Computed values

crystal, system, theory, remark, magnitude of the in-plane cation–anion polar displacement at the film center [Å], magnitude of the out-of-plane cation–anion polar displacement at the film center [Å]
"freestanding HfO2 membrane with (100) faces and 4 cation layers, derived from the antipolar orthorhombic Pbca polymorph", "clean slab, indexed to a 10.0 × 5.2 × 5.0 Å bulk cell", r2SCAN+rVV10, not checked against measurements; it may have no barrier to the lower form; only metastable, 0.024, 0.000